[HSE06] cubic TlAgSe in P213: computed E_g^dir = 1.93 eV
[PBE] cubic BaCr2O4 in Fd-3m: largest atom-resolved magnetic moment = 2.49 μ_B, magnetic polarization J = 0.74 T, energy by which FM order is favored over the best competing order = 8 meV per magnetic atom
[r2SCAN] KMo(CO3)2 in R-3: average volume per atom = 13 Å^3/atom
[PBE] hexagonal LaSeBr in P-62m: computed band gap E_g = 1.2 eV